Relaxed structures from a DFT study of W on Ga's site near the interface of amorphous HfO2 on amorphous InGa3Zn2O8

They can include metastable forms and reference structures, such as a clean host or a free molecule. Learned potentials proposed many of the starting structures, and made any amorphous part.

A periodic cell (Ga59Hf80In20O320WZn40, net moment 1 μB), relaxed in HSE06:
520
Lattice="11 11 0 -11 11 0 0 0 25.96" pbc="T T T"
O -4.751 8.4 0.047
Ga 0.898 4.878 0.185
Ga 0.89 15.824 0.186
O 0.621 1.352 0.401
O 0.719 12.289 0.396
O 3.304 7.868 0.469
Ga -9.21 9.344 0.549
O 4.648 5.535 0.61
O 4.687 11.102 0.646
O -6.756 10.957 0.659
O 4.498 16.755 0.739
O 0.572 18.99 0.782
O -7.575 8.445 0.91
W 2.069 9.277 0.864
O -0.727 16.815 0.944
O -0.606 5.943 0.953
Zn -6.214 12.838 0.985
Zn 4.805 13.003 1.009
In -1.247 2.478 1.13
O 0.259 8.348 1.083
In -1.271 13.412 1.091
O -3.259 9.918 1.343
O 7.722 9.958 1.253
O 1.88 5.532 1.676
O -3.806 5.869 1.737
Zn -3.681 11.811 1.719
Zn 7.227 11.827 1.664
O 1.819 16.477 1.687
O -3.806 16.84 1.699
Zn -3.97 7.964 1.832
Zn 7.039 7.981 1.765
In 9.755 9.836 1.854
O -10.008 10.341 1.933
In -1.244 9.762 1.994
Ga -6.537 9.752 2.095
Ga -9.606 12.284 2.142
O -4.742 13.545 2.138
Zn -5.227 15.476 2.051
Zn 5.68 15.656 2.092
In 3.65 6.656 2.248
Ga 4.315 9.954 2.184
O 1.027 10.437 2.15
Ga 1.422 12.328 2.17
O -7.843 13.001 2.178
O 3.184 13.025 2.227
O 6.21 13.74 2.179
Ga 0.612 6.826 2.305
Ga 0.488 17.752 2.256
O -1.983 18.804 2.339
O 0.613 3.041 2.4
O 0.585 14.009 2.41
O -2.083 7.733 2.481
O -1.651 11.876 2.495
O 9.325 11.891 2.493
Ga -2.118 16.599 2.537
In 3.428 17.766 2.451
O -2.012 3.826 2.582
Ga -2.075 5.722 2.604
O -2.097 14.708 2.558
Zn 2.64 3.814 2.715
Zn 2.617 14.847 2.734
O 1.988 8.077 2.793
O 5.168 8.121 2.798
O -5.829 8.056 2.881
O -5.254 11.011 2.979
O 5.822 11.157 3.015
O 1.682 18.834 3.152
O 4.273 4.893 3.34
O 4.198 15.934 3.399
O -7.702 10.148 3.468
O -0.427 16.78 3.544
O -0.306 5.875 3.579
Zn 7.572 13.987 3.58
Ga -9.535 9.641 3.733
Zn -6.977 11.98 3.707
Zn -3.417 13.823 3.657
Ga 1.752 9.814 3.848
Zn 4.226 12.201 3.79
Ga 0.165 4.1 3.88
O 3.541 10.316 3.892
Ga 0.127 15.061 3.888
O -0.731 20.652 3.992
O -0.973 9.702 4.124
O -9.845 11.746 4.07
O 1.188 11.787 4.196
O -2.824 17.058 4.294
O -2.722 6 4.411
Ga -4.294 10.643 4.479
Ga 6.738 10.664 4.496
In 10.074 11.814 4.512
In -2.007 18.978 4.485
O 1.916 4.267 4.553
In -2.077 7.982 4.618
In -0.933 11.799 4.562
O 1.854 15.273 4.59
Ga -5.652 7.854 4.741
Ga 5.342 7.906 4.661
O -4.018 8.875 4.744
O 7.026 8.885 4.666
O 3.397 6.914 4.832
O -3.031 11.989 4.943
O 3.444 17.897 4.914
O -0.736 2.986 5.038
O 8.044 11.921 5.003
O -0.786 13.968 5.05
Ga 3.47 5.084 5.126
O -4.428 14.586 5.065
O 6.67 14.551 5.14
Ga 3.427 16.04 5.187
O -7.33 12.945 5.272
O 3.708 13.183 5.298
O 1.477 9.116 5.523
Ga -3.834 16.218 5.526
Ga -3.771 5.188 5.618
O 1.571 20.291 5.588
O -5.101 6.429 5.726
O 5.836 6.459 5.662
O -5.174 11.23 5.984
O 5.834 11.277 5.98
In -9.115 12.262 6.017
In 1.955 12.418 6.037
Ga 2.725 7.977 6.15
Zn -5.958 13.918 6.149
Ga 2.711 19.021 6.15
Zn 5.12 13.998 6.247
O 4.52 8.68 6.341
O -6.481 8.677 6.375
O -1.323 18.924 6.444
O -1.332 7.923 6.542
O -0.202 0.344 6.569
O -0.209 11.363 6.613
Zn -0.054 9.363 6.684
Zn -0.033 20.336 6.677
Ga -0.562 3.409 6.81
O 4.064 4.55 6.814
Ga -3.61 12.098 6.766
Ga 7.434 12.11 6.781
Ga -0.595 14.431 6.812
O 4.069 15.591 6.877
Ga -6.296 10.368 7.124
Ga 4.7 10.379 7.075
O 1.049 2.659 7.316
O -0.484 5.148 7.32
O -3.084 5.195 7.35
O 2.975 11.008 7.322
O 1.036 13.732 7.332
O -3.107 16.214 7.251
O -0.506 16.176 7.293
Zn -5.377 7.212 7.429
Zn 5.64 7.24 7.378
O -8.006 11.007 7.383
O -1.91 2.34 7.597
O -4.712 13.337 7.564
O 6.33 13.331 7.614
O -1.938 13.357 7.586
Ga -1.913 17.627 7.607
Ga -1.894 6.608 7.675
O 2.025 7.408 7.731
O 2.008 18.426 7.73
O -2.735 10.782 7.796
O 8.286 10.777 7.814
O 7.37 7.661 8.222
Ga -1.134 11.679 8.21
Ga 9.901 11.655 8.21
Zn 0.908 5.885 8.305
O -3.641 7.645 8.261
Zn 0.888 16.9 8.295
O -5.252 10.4 8.617
O 5.739 10.403 8.58
In -3.311 3.604 8.726
O 0.402 9.785 8.664
In -3.344 14.63 8.662
O 0.378 20.816 8.663
Ga 4.194 4.682 8.752
Ga 7.414 9.428 8.85
Ga 4.189 15.681 8.813
O -6.478 6.665 8.924
O 4.533 6.67 8.87
Ga -3.578 9.418 8.858
Ga -8.829 10.344 8.896
Ga 2.173 10.356 8.864
Zn 1.768 2.662 9.023
Zn 1.752 13.679 9.041
O -7.24 13.889 9.147
Zn 5.475 12.516 9.191
Zn -5.551 12.558 9.183
O 3.753 13.878 9.154
O -0.831 17.91 9.208
O -0.811 6.888 9.252
Ga 2.843 7.399 9.452
Ga 2.827 18.397 9.456
O 2.371 5.465 9.605
O -7.571 9.187 9.579
O 3.432 9.197 9.554
O -5.009 15.648 9.555
O 5.996 15.638 9.598
O 2.344 16.464 9.607
O 1.938 11.789 9.95
Ga -0.28 8.688 10.017
O -9.06 11.784 9.968
O -1.108 12.003 10.038
O 9.899 12.001 10.043
Ga -0.302 19.696 10.009
O -2.063 9.325 10.118
O 8.924 9.33 10.125
O -3.836 13.069 10.082
O 7.17 13.051 10.123
In -4.686 6.651 10.199
In 6.305 6.657 10.167
O -2.148 15.171 10.424
O -2.14 4.159 10.486
O -4.587 8.847 10.49
O 6.403 8.851 10.471
O 1.341 7.827 10.611
O 1.314 18.835 10.599
Ga -1.457 5.871 10.719
Ga -6.152 9.899 10.661
Ga 4.83 9.886 10.664
Ga -1.463 16.875 10.675
O 1.122 3.152 10.766
O -6.183 11.719 10.775
O 4.816 11.702 10.778
O 1.113 14.15 10.783
Ga 8.311 11.933 11.027
Ga -2.708 11.956 11.008
Zn -10.52 11.45 11.138
Zn 0.48 11.449 11.131
O -2.867 6.865 11.188
In -7.699 13.005 11.204
In 3.309 13.003 11.194
O -2.877 17.863 11.158
Ga 1.843 4.812 11.405
Ga 1.834 15.816 11.414
Zn -3.753 14.493 11.549
Zn 7.243 14.468 11.596
O 3.525 4.016 11.708
O -0.023 5.324 11.703
Ga -3.054 8.825 11.672
Ga 7.931 8.812 11.67
O 3.529 15.026 11.691
O -0.042 16.331 11.688
O 5.075 6.679 11.848
O 0.086 9.603 11.845
O 0.078 20.607 11.849
O -5.909 6.67 11.885
In -0.713 3.146 12.044
In -0.72 14.147 12.034
O -3.309 10.705 12.203
O 7.689 10.686 12.216
O -6.494 9.372 12.371
O 4.488 9.362 12.372
Ga 4.727 5.065 12.514
Ga 1.138 8.036 12.494
O -2.629 13.118 12.492
O 8.371 13.093 12.52
Ga 4.728 16.053 12.532
Ga 1.126 19.047 12.487
O -0.01 1.292 12.824
O 2.108 6.318 12.824
O 0.007 12.297 12.826
O 2.098 17.33 12.81
O -8.187 11.952 12.92
O 2.824 11.96 12.918
O -4.77 15.13 12.961
O 6.213 15.101 12.998
Zn -5.306 8.074 13.177
Zn 5.678 8.062 13.174
O 1.268 3.716 13.349
O 1.287 14.739 13.348
O -0.407 7.406 13.404
O 7.582 8.244 13.355
O -3.403 8.273 13.362
O -0.415 18.418 13.404
Zn -0.609 10.418 13.462
Zn 10.386 10.416 13.469
Zn -7.549 10.226 13.616
Zn 3.444 10.226 13.623
O -1.299 4.207 13.812
O -1.285 15.203 13.803
Hf 0.256 5.52 13.874
Hf 0.249 16.534 13.867
O 2.105 19.622 14.046
Hf 1.567 1.937 14.104
O 2.11 8.614 14.053
Hf -3.573 11.8 14.085
Hf 7.427 11.801 14.094
Hf 1.589 12.962 14.096
O 4.306 5.249 14.361
O 4.291 16.241 14.375
Zn -2.074 7.482 14.509
Zn -2.082 18.48 14.512
Hf 3.185 6.927 14.703
O -2.072 10.674 14.728
O 8.933 10.677 14.736
O -5.254 13.026 14.691
O 5.748 13.015 14.729
Hf 3.184 17.932 14.693
O -6.075 7.942 14.957
O 4.926 7.94 14.961
Hf -5.257 15.018 15.023
O 0.516 10.744 15.062
O -10.463 10.789 15.059
Hf 5.716 15.005 15.06
O -4.87 10.616 15.261
O 6.131 10.608 15.271
O -2.497 13.125 15.333
O 8.49 13.128 15.341
O 1.669 5.682 15.364
O 1.666 16.692 15.354
O -7.695 10.586 15.515
O 3.296 10.584 15.522
O -7.961 13.448 15.489
O 3.069 13.451 15.492
O -3.685 5.038 15.605
O -0.917 5.94 15.617
O -3.668 16.057 15.585
O -0.914 16.945 15.614
O 0.42 2.182 15.769
Hf -1.87 4.087 15.807
O 0.457 13.131 15.774
Hf -1.861 15.088 15.794
O -3.036 7.886 16.138
Hf -9.416 9.452 16.146
Hf -1.044 11.824 16.109
Hf 9.953 11.845 16.11
Hf -6.394 11.994 16.089
Hf 4.619 11.964 16.12
O -3.024 18.904 16.142
Hf 1.581 9.45 16.159
Hf -4.828 8.849 16.413
Hf 6.18 8.849 16.418
O 2.725 7.678 16.596
O 2.725 18.677 16.585
O 0.006 8.095 16.708
O 0.013 19.103 16.707
O -5.584 14.918 17.001
O -0.029 15.086 17.026
Hf 1.838 2.98 17.148
O -0.037 4.111 17.058
Hf 0.681 6.189 17.072
Hf 1.852 13.966 17.149
O 5.413 14.937 17.052
Hf 0.693 17.191 17.07
O -5.504 7.165 17.539
O 5.503 7.168 17.536
O -0.891 10.362 17.507
O 10.111 10.381 17.505
O -5.06 12.185 17.594
O 5.966 12.186 17.62
O -2.548 4.271 17.722
Hf -1.861 8.477 17.726
O -2.544 15.234 17.698
Hf -1.849 19.485 17.738
Hf -4.147 5.601 17.812
Hf -4.131 16.599 17.784
O -1.462 1.839 17.883
O -6.051 9.679 17.921
O -3.511 9.678 17.881
O 4.95 9.692 17.906
O 7.494 9.673 17.911
O -8.837 10.085 17.883
O 2.135 10.109 17.898
O -1.462 12.79 17.899
O 3.511 12.847 17.884
O -7.503 12.862 17.873
O 2.186 4.821 18
O 2.189 15.802 17.998
Hf -7.304 8.051 18.427
Hf 3.714 8.058 18.421
O 1.054 1.763 18.556
O 1.066 12.79 18.584
O -2.727 17.811 18.642
O -2.749 6.838 18.672
Hf -5.716 13.83 18.78
Hf 5.296 13.813 18.806
Hf -0.933 3.653 18.905
O -0.231 5.764 18.915
Hf -0.917 14.596 18.879
O -0.215 16.708 18.894
O 1.682 7.506 18.977
O 1.673 18.468 18.963
Hf -4.618 10.912 19.18
Hf 6.438 10.921 19.221
Hf 10.101 11.432 19.246
Hf -0.948 11.368 19.273
Hf -8.335 11.488 19.306
Hf 2.674 11.495 19.322
O 6.107 15.73 19.439
O -4.937 15.754 19.378
O -0.843 8.433 19.529
O -0.842 19.386 19.53
O 3.856 6.447 19.668
O 3.852 17.423 19.662
O -4.089 13.073 19.773
O 6.936 13.072 19.804
Hf 1.793 5.61 19.905
Hf 1.797 16.584 19.908
O -6.381 11.916 19.973
O 4.642 11.921 19.983
O -7.756 9.381 20.083
O 3.277 9.414 20.07
O -2.679 10.777 20.098
O 8.403 10.781 20.114
O -10.209 10.756 20.153
O 0.77 10.77 20.205
O -2.134 15.471 20.217
O 0.74 3.895 20.317
O -2.123 4.536 20.274
O 0.733 14.864 20.345
Hf -1.533 6.523 20.442
O -6.815 14.427 20.393
O 4.194 14.428 20.421
Hf -1.505 17.441 20.405
O -1.116 2.083 20.463
Hf 1.004 8.747 20.481
O -1.136 13.036 20.477
Hf 0.981 19.739 20.492
O -4.914 9.725 20.902
O 6.192 9.717 20.927
O -8.64 12.596 21.127
Hf 4.754 5.295 21.164
O 2.373 12.583 21.155
Hf 4.751 16.311 21.177
O 0.436 17.752 21.245
O 0.433 6.811 21.269
O -2.996 7.666 21.294
Hf -3.352 14.2 21.266
Hf 7.616 14.269 21.275
O -2.898 18.636 21.276
Hf 0.57 2.302 21.546
Hf 0.566 13.261 21.541
O 2.663 5.57 21.716
O 2.672 16.561 21.732
Hf 4.413 9.049 21.834
Hf -3.008 9.612 21.781
Hf 8.182 9.573 21.784
Hf -6.664 9.021 21.871
O -0.852 9.424 21.91
O -4.332 15.858 21.906
O -0.665 20.437 21.913
O -4.354 4.909 21.99
O -5.725 7.165 22.025
O 5.317 7.159 22.028
Hf -6.77 12.986 21.955
Hf 4.236 13 21.979
O 2.327 8.434 22.123
O 2.28 19.406 22.143
O -1.819 16.633 22.417
O -1.845 5.757 22.47
O -6.8 10.946 22.518
O 4.301 10.971 22.497
O -4.746 13.089 22.473
O 6.247 13.178 22.5
O -6.726 14.911 22.841
O -2.277 2.85 22.931
O -2.284 13.795 22.941
O 4.243 14.954 22.895
Hf -3.687 17.588 22.89
Hf -3.756 6.67 22.952
O 0.483 3.485 23.142
Hf 1.683 6.772 23.056
Hf 1.637 17.721 23.058
O 0.433 0.938 23.237
O 0.483 14.404 23.156
O 0.483 11.838 23.309
O -2.465 10.818 23.422
O 7.31 8.61 23.468
O -3.843 8.687 23.487
O 8.75 10.686 23.479
Hf -0.51 10.148 23.666
Hf -0.268 21.113 23.733
Hf -1.307 4.428 23.864
Hf -1.344 15.352 23.906
O 0.335 19.144 23.946
O 0.445 8.316 24.037
O -6.757 8.918 24.022
O 4.383 8.96 23.964
O -7.847 12.719 24.038
O 3.222 12.655 24.056
O 3.217 6.232 24.24
Hf -3.858 13.108 24.375
Hf 7.17 13.258 24.392
O -5.1 16.819 24.367
O 3.124 17.339 24.385
O 0.36 5.847 24.499
O -5.179 5.98 24.492
O 0.343 16.741 24.512
Hf -7.089 10.863 24.552
Hf 4.206 10.912 24.561
O 6.252 11.293 24.551
Hf 1.255 2.188 24.681
O -2.449 6.634 24.742
O -4.963 11.273 24.693
Hf 1.323 13.158 24.688
O -2.441 17.404 24.679
Hf 4.167 4.364 24.756
Hf 4.172 15.486 24.767
O -9.121 10.277 24.945
O -2.953 4.016 25.003
Hf 4.754 7.357 25.114
Hf 7.566 9.862 25.106
O -2.928 14.816 25.11
Hf -3.535 9.916 25.167
O 2.342 10.228 25.333
Hf -0.751 7.421 25.407
Hf -6.384 7.456 25.359
O -1.502 9.372 25.358
O -5.545 13.896 25.364
O 5.467 14.02 25.366
Hf -0.79 18.314 25.386
O -0.321 3.547 25.549
O 2.33 3.819 25.476
O 2.371 14.807 25.478
O -1.359 20.363 25.496
O -0.289 14.452 25.555
Zn -3.733 5.551 25.831
Zn -3.775 16.401 25.803
O 6.359 8.289 25.891
O -2.772 12.193 25.877
O 8.216 12.419 25.943
